Computed values

We ran r²SCAN on an O atom (bonded to 3 In and 1 Zn; 3.14 Å from the defect) at an O vacancy holding one H (charge -1; as H on metal; the missing O was bonded to 1 In, 1 Ga and 1 Zn; nearest metals Zn at 1.6 Å, In at 2.0 Å, Ga at 2.5 Å, Zn at 3.1 Å and Zn at 3.5 Å) in InGaZnO4 (amorphous, quench rate = 270 K/ps) (remark: not checked against measurements; a learned potential made the glass; it may ionize in a larger cell; metals trap two of the electrons, and in HSE06 such forms are almost never as stable as charge +1; includes a lasting rearrangement of the glass; without the cell's charged background, about 0.2 eV higher per unit of positive charge; with the core hole its sign may differ) and found that its initial-state O 1s binding-energy shift (relative to its element's mean in the defect-free film) is 0.35 eV and its initial-state O 1s binding-energy shift (relative to the same atom without the defect) is -0.03 eV.
When an O atom (bonded to 2 Ga and 1 Zn; 3.86 Å from the defect) at interstitial H (charge -1; as a hydroxyl; nearest metals Zn at 2.4 Å, Zn at 2.5 Å, In at 2.7 Å, Zn at 2.8 Å and Zn at 3.3 Å) in amorphous In-Ga-Zn oxide (In:Ga:Zn = 1:1:2) is calculated with r²SCAN (remark: not checked against measurements; a learned potential made the glass; metals trap two of the electrons, and in HSE06 such forms are almost never as stable as charge +1; includes a lasting rearrangement of the glass; without the cell's charged background, about 0.2 eV higher per unit of positive charge; with the core hole its sign may differ), the initial-state O 1s binding-energy shift (relative to its element's mean in the defect-free film) is 0.00 eV and the initial-state O 1s binding-energy shift (relative to the same atom without the defect) is -0.07 eV.
We ran r²SCAN on an O atom (bonded to 1 In and 2 Ga; 2.66 Å from the defect) at interstitial H (charge -1; as a hydroxyl; nearest metals Ga at 2.4 Å, In at 2.6 Å, Ga at 2.9 Å, Ga at 3.0 Å and Ga at 3.1 Å) in amorphous oxide of In and Ga in the atomic ratio 1:1 (remark: not checked against measurements; a learned potential made the glass; metals trap two of the electrons, and in HSE06 such forms are almost never as stable as charge +1; includes a lasting rearrangement of the glass; without the cell's charged background, about 0.2 eV higher per unit of positive charge; with the core hole its sign may differ) and found that its initial-state O 1s binding-energy shift (relative to its element's mean in the defect-free film) is -0.40 eV and its initial-state O 1s binding-energy shift (relative to the same atom without the defect) is -0.20 eV.
When an O atom (bonded to 2 In and 1 Ga; 2.90 Å from the defect) at interstitial H (charge -1; as a hydroxyl; nearest metals In at 2.6 Å, Ga at 2.7 Å, In at 2.8 Å, In at 2.9 Å and In at 2.9 Å) in amorphous In-Ga-Zn oxide (In:Ga:Zn = 2:2:1) is calculated with r²SCAN (remark: not checked against measurements; a learned potential made the glass; the structure isn't a minimum in HSE06; metals trap two of the electrons, and in HSE06 such forms are almost never as stable as charge +1; includes a lasting rearrangement of the glass; without the cell's charged background, about 0.2 eV higher per unit of positive charge; with the core hole its sign may differ), the initial-state O 1s binding-energy shift (relative to its element's mean in the defect-free film) is -0.08 eV and the initial-state O 1s binding-energy shift (relative to the same atom without the defect) is -0.08 eV.
We ran r²SCAN on an O atom (neighbours Zn at 1.86 Å (which has 4 O), Zn at 1.90 Å (4 O), Zn at 1.93 Å (4 O); 2.78 Å from the defect) at an O vacancy holding one H (charge -1; as H on metal; the missing O was bonded to 4 Zn; nearest metals Zn at 1.8 Å, Zn at 1.8 Å, Zn at 2.2 Å, Zn at 2.7 Å and Zn at 3.3 Å) in amorphous oxide of Ga and Zn in the atomic ratio 1:5 (remark: not checked against measurements; a learned potential made the glass; metals trap two of the electrons, and in HSE06 such forms are almost never as stable as charge +1; without the cell's charged background, about 0.2 eV higher per unit of positive charge; with the core hole its sign may differ) and found that its initial-state O 1s binding-energy shift (relative to its element's mean in the defect-free film) is -0.51 eV and its initial-state O 1s binding-energy shift (relative to the same atom without the defect) is 0.41 eV.
We ran r²SCAN on an O atom (bonded to 3 Zn; 3.53 Å from the defect) at an O vacancy (charge 0; the missing O was bonded to 3 In and 1 Zn; nearest metals In at 1.2 Å, Zn at 2.1 Å, In at 2.3 Å, In at 3.1 Å and In at 3.2 Å) in amorphous In-Zn oxide (In:Zn = 1:2) (remark: not checked against measurements; a learned potential made the glass; the structure isn't a minimum in HSE06; with the core hole its sign may differ) and found that its initial-state O 1s binding-energy shift (relative to its element's mean in the defect-free film) is -0.54 eV and its initial-state O 1s binding-energy shift (relative to the same atom without the defect) is 0.05 eV.
When an O atom (bonded to 2 In and 2 Zn; 3.90 Å from the defect) (the higher in shift of 2 such) at an O vacancy holding one H (charge -1; as H on metal; the missing O was bonded to 1 In and 3 Zn; nearest metals In at 1.4 Å, Zn at 1.8 Å, Zn at 2.1 Å, Zn at 2.7 Å and Zn at 3.3 Å) in amorphous In-Zn oxide (In:Zn = 1:3) is calculated with r²SCAN (remark: not checked against measurements; a learned potential made the glass; it may ionize in a larger cell; metals trap two of the electrons, and in HSE06 such forms are almost never as stable as charge +1; without the cell's charged background, about 0.2 eV higher per unit of positive charge; with the core hole its sign may differ), the initial-state O 1s binding-energy shift (relative to its element's mean in the defect-free film) is 0.16 eV and the initial-state O 1s binding-energy shift (relative to the same atom without the defect) is 0.00 eV.
We ran r²SCAN on an O atom (bonded to 3 In and 1 Zn; 3.82 Å from the defect) at interstitial H (charge +1; as a hydroxyl; nearest metals Zn at 2.5 Å, Zn at 2.5 Å, In at 2.6 Å, Zn at 2.7 Å and In at 2.7 Å) in amorphous In-Ga-Zn oxide (In:Ga:Zn = 1:1:4) (remark: not checked against measurements; a learned potential made the glass; includes a lasting rearrangement of the glass; without the cell's charged background, about 0.2 eV higher per unit of positive charge; with the core hole its sign may differ) and found that its initial-state O 1s binding-energy shift (relative to its element's mean in the defect-free film) is -0.18 eV and its initial-state O 1s binding-energy shift (relative to the same atom without the defect) is 0.10 eV.
When an O atom (of a hydroxyl; neighbours Zn at 1.92 Å (which has 5 O), In at 2.26 Å (5 O); H at 0.974 Å; 0.97 Å from the defect) at interstitial H (charge -1; as a hydroxyl; nearest metals Zn at 2.5 Å, In at 2.8 Å, In at 2.8 Å, Ga at 3.0 Å and Ga at 3.1 Å) in amorphous In-Ga-Zn oxide (In:Ga:Zn = 4:1:1) is calculated with r²SCAN (remark: not checked against measurements; a learned potential made the glass; it may ionize in a larger cell; metals trap two of the electrons, and in HSE06 such forms are almost never as stable as charge +1; without the cell's charged background, about 0.2 eV higher per unit of positive charge; with the core hole its sign may differ), the initial-state O 1s binding-energy shift (relative to its element's mean in the defect-free film) is -0.11 eV and the initial-state O 1s binding-energy shift (relative to the same atom without the defect) is -0.03 eV.
We ran r²SCAN on an O atom (bonded to 3 In and 1 Ga; 3.67 Å from the defect) at an O vacancy holding one H (charge -1; as H on metal; the missing O was bonded to 1 In and 2 Zn; nearest metals Zn at 1.9 Å, Zn at 2.2 Å, In at 2.4 Å, In at 2.8 Å and Zn at 3.1 Å) in a-In–Ga–Zn–O with cation ratio In:Ga:Zn = 2:1:3 (remark: not checked against measurements; a learned potential made the glass; it may ionize in a larger cell; metals trap two of the electrons, and in HSE06 such forms are almost never as stable as charge +1; without the cell's charged background, about 0.2 eV higher per unit of positive charge; with the core hole its sign may differ) and found that its initial-state O 1s binding-energy shift (relative to its element's mean in the defect-free film) is 0.39 eV and its initial-state O 1s binding-energy shift (relative to the same atom without the defect) is -0.09 eV.
When an O atom (bonded to 3 Ga; 2.71 Å from the defect) at an O vacancy holding one H (charge +1; as H on metal; the missing O was bonded to 3 Ga; nearest metals Ga at 1.7 Å, Ga at 1.9 Å, Ga at 2.0 Å, Zn at 3.5 Å and Zn at 3.5 Å) in amorphous In-Ga-Zn oxide (In:Ga:Zn = 1:3:2) is calculated with r²SCAN (remark: not checked against measurements; a learned potential made the glass; without the cell's charged background, about 0.2 eV higher per unit of positive charge; with the core hole its sign may differ), the initial-state O 1s binding-energy shift (relative to its element's mean in the defect-free film) is 0.83 eV and the initial-state O 1s binding-energy shift (relative to the same atom without the defect) is 0.27 eV.
When an O atom (bonded to 2 In, 1 Ga and 1 Zn; 3.72 Å from the defect) at an O vacancy holding two H (charge +2; as one H on metal and a hydroxyl; the missing O was bonded to 2 In, 1 Ga and 1 Zn; nearest metals Ga at 1.8 Å, In at 2.2 Å, Zn at 2.5 Å, In at 2.5 Å and In at 3.6 Å) in a-In–Ga–Zn–O with cation ratio In:Ga:Zn = 2:3:1 is calculated with r²SCAN (remark: not checked against measurements; a learned potential made the glass; without the cell's charged background, about 0.2 eV higher per unit of positive charge; with the core hole its sign may differ), the initial-state O 1s binding-energy shift (relative to its element's mean in the defect-free film) is 0.37 eV and the initial-state O 1s binding-energy shift (relative to the same atom without the defect) is 0.03 eV.
When an O atom (bonded to 1 In, 1 Ga and 1 Zn; 1.53 Å from the defect) at an O vacancy (charge +2; the missing O was bonded to 1 In and 3 Zn; nearest metals Zn at 2.2 Å, In at 2.4 Å, Zn at 2.8 Å, Ga at 3.0 Å and Zn at 3.0 Å) in a-In–Ga–Zn–O with cation ratio In:Ga:Zn = 1:3:6 is calculated with r²SCAN (remark: not checked against measurements; a learned potential made the glass; without the cell's charged background, about 0.2 eV higher per unit of positive charge; with the core hole its sign may differ), the initial-state O 1s binding-energy shift (relative to its element's mean in the defect-free film) is 0.18 eV and the initial-state O 1s binding-energy shift (relative to the same atom without the defect) is 0.19 eV.
We ran r²SCAN on an O atom (bonded to 3 In and 1 Zn; 2.78 Å from the defect) at an O vacancy (charge +2; the missing O was bonded to 3 In and 1 Zn; nearest metals Zn at 2.1 Å, In at 2.2 Å, In at 2.3 Å, In at 2.3 Å and Ga at 3.4 Å) in a-In–Ga–Zn–O with cation ratio In:Ga:Zn = 10:1:1 (remark: not checked against measurements; a learned potential made the glass; without the cell's charged background, about 0.2 eV higher per unit of positive charge; with the core hole its sign may differ) and found that its initial-state O 1s binding-energy shift (relative to its element's mean in the defect-free film) is 0.21 eV and its initial-state O 1s binding-energy shift (relative to the same atom without the defect) is 0.44 eV.
When an O atom (bonded to 3 In and 1 Zn; 2.82 Å from the defect) at an O vacancy holding one H (charge +1; as H on metal; the missing O was bonded to 2 In and 2 Zn; nearest metals Zn at 1.9 Å, In at 2.0 Å, In at 2.2 Å, Zn at 2.4 Å and Zn at 3.0 Å) in amorphous In-Ga-Zn oxide (In:Ga:Zn = 5:1:6) is calculated with r²SCAN (remark: not checked against measurements; a learned potential made the glass; without the cell's charged background, about 0.2 eV higher per unit of positive charge; with the core hole its sign may differ), the initial-state O 1s binding-energy shift (relative to its element's mean in the defect-free film) is 0.38 eV and the initial-state O 1s binding-energy shift (relative to the same atom without the defect) is 0.13 eV.
We ran r²SCAN on an O atom (bonded to 3 In and 1 Ga; 3.64 Å from the defect) at interstitial H (charge -1; as a hydroxyl; nearest metals In at 2.5 Å, In at 2.5 Å, In at 2.8 Å, In at 3.0 Å and In at 3.1 Å) in amorphous oxide of In and Ga in the atomic ratio 3:1 (remark: not checked against measurements; a learned potential made the glass; it may ionize in a larger cell; metals trap two of the electrons, and in HSE06 such forms are almost never as stable as charge +1; includes a lasting rearrangement of the glass; without the cell's charged background, about 0.2 eV higher per unit of positive charge; with the core hole its sign may differ) and found that its initial-state O 1s binding-energy shift (relative to its element's mean in the defect-free film) is 0.21 eV and its initial-state O 1s binding-energy shift (relative to the same atom without the defect) is 0.01 eV.
We ran r²SCAN on an O atom (bonded to 2 In and 2 Ga; 3.32 Å from the defect) at an O vacancy (charge +2; the missing O was bonded to 1 In and 2 Ga; nearest metals Ga at 2.1 Å, In at 2.1 Å, Ga at 2.2 Å, Ga at 2.6 Å and Ga at 3.4 Å) in amorphous oxide of In and Ga in the atomic ratio 1:2 (remark: not checked against measurements; a learned potential made the glass; includes a lasting rearrangement of the glass; without the cell's charged background, about 0.2 eV higher per unit of positive charge; with the core hole its sign may differ) and found that its initial-state O 1s binding-energy shift (relative to its element's mean in the defect-free film) is 0.28 eV and its initial-state O 1s binding-energy shift (relative to the same atom without the defect) is -0.14 eV.
We ran r²SCAN on an O atom (bonded to 1 In and 3 Zn; 3.34 Å from the defect) at an O vacancy (charge 0; the missing O was bonded to 1 In and 3 Zn; nearest metals Zn at 1.4 Å, Zn at 1.8 Å, Zn at 1.9 Å, In at 2.3 Å and Zn at 3.0 Å) in amorphous oxide of In and Zn in the atomic ratio 1:1 (remark: not checked against measurements; a learned potential made the glass; with the core hole its sign may differ) and found that its initial-state O 1s binding-energy shift (relative to its element's mean in the defect-free film) is -0.18 eV and its initial-state O 1s binding-energy shift (relative to the same atom without the defect) is -0.02 eV.
We ran r²SCAN on an O atom (bonded to 4 In; 2.46 Å from the defect) at interstitial H (charge -1; as H on metal; nearest metals In at 1.9 Å, In at 1.9 Å, In at 3.0 Å, In at 3.1 Å and In at 3.4 Å) in amorphous oxide of In and Zn in the atomic ratio 2:1 (remark: not checked against measurements; a learned potential made the glass; the structure isn't a minimum in HSE06; usually not the lowest form at this charge; without the cell's charged background, about 0.2 eV higher per unit of positive charge; with the core hole its sign may differ) and found that its initial-state O 1s binding-energy shift (relative to its element's mean in the defect-free film) is 0.26 eV and its initial-state O 1s binding-energy shift (relative to the same atom without the defect) is -0.40 eV.
When an O atom (bonded to 2 In and 1 Ga; 3.96 Å from the defect) at interstitial H (charge -1; as H on metal; nearest metals In at 1.9 Å, In at 1.9 Å, Ga at 2.8 Å, Ga at 2.9 Å and In at 3.2 Å) in a-In–Ga–Zn–O with cation ratio In:Ga:Zn = 4:2:3 is calculated with r²SCAN (remark: not checked against measurements; a learned potential made the glass; usually not the lowest form at this charge; without the cell's charged background, about 0.2 eV higher per unit of positive charge; with the core hole its sign may differ), the initial-state O 1s binding-energy shift (relative to its element's mean in the defect-free film) is -0.03 eV and the initial-state O 1s binding-energy shift (relative to the same atom without the defect) is 0.06 eV.
We ran r²SCAN on an O atom (bonded to 2 In and 1 Ga; 2.64 Å from the defect) at an O vacancy (charge 0; the missing O was bonded to 3 In and 1 Zn; nearest metals In at 1.8 Å, In at 2.0 Å, Zn at 2.1 Å, In at 2.6 Å and Ga at 3.3 Å) in amorphous In-Ga-Zn oxide (In:Ga:Zn = 2:1:1) (remark: not checked against measurements; a learned potential made the glass; with the core hole its sign may differ) and found that its initial-state O 1s binding-energy shift (relative to its element's mean in the defect-free film) is 0.35 eV and its initial-state O 1s binding-energy shift (relative to the same atom without the defect) is 0.36 eV.
We ran r²SCAN on an O atom (bonded to 2 Ga and 1 Zn; 3.05 Å from the defect) at an O vacancy (charge +2; the missing O was bonded to 1 Ga and 2 Zn; nearest metals Ga at 1.8 Å, Zn at 2.1 Å, Zn at 2.2 Å, Ga at 3.2 Å and Zn at 3.5 Å) in amorphous oxide of Ga and Zn in the atomic ratio 1:1 (remark: not checked against measurements; a learned potential made the glass; without the cell's charged background, about 0.2 eV higher per unit of positive charge; with the core hole its sign may differ) and found that its initial-state O 1s binding-energy shift (relative to its element's mean in the defect-free film) is -0.29 eV and its initial-state O 1s binding-energy shift (relative to the same atom without the defect) is -0.29 eV.
We ran r²SCAN on an O atom (bonded to 3 In; 2.74 Å from the defect) at interstitial H (charge -1; as H on metal; nearest metals In at 1.8 Å, In at 2.2 Å, In at 2.8 Å, In at 3.4 Å and In at 3.5 Å) in am-In2O3 (remark: not checked against measurements; a learned potential made the glass; usually not the lowest form at this charge; without the cell's charged background, about 0.2 eV higher per unit of positive charge; with the core hole its sign may differ) and found that its initial-state O 1s binding-energy shift (relative to its element's mean in the defect-free film) is -0.71 eV and its initial-state O 1s binding-energy shift (relative to the same atom without the defect) is -0.10 eV.
When an O atom (bonded to 1 In and 3 Zn; 2.66 Å from the defect) at an O vacancy holding one H (charge +1; as H on metal; the missing O was bonded to 1 In and 3 Zn; nearest metals In at 2.0 Å, Zn at 2.1 Å, Zn at 2.2 Å, Zn at 2.7 Å and Zn at 3.2 Å) in a-In–Ga–Zn–O with cation ratio In:Ga:Zn = 3:1:1 is calculated with r²SCAN (remark: not checked against measurements; a learned potential made the glass; without the cell's charged background, about 0.2 eV higher per unit of positive charge; with the core hole its sign may differ), the initial-state O 1s binding-energy shift (relative to its element's mean in the defect-free film) is 0.22 eV and the initial-state O 1s binding-energy shift (relative to the same atom without the defect) is 0.40 eV.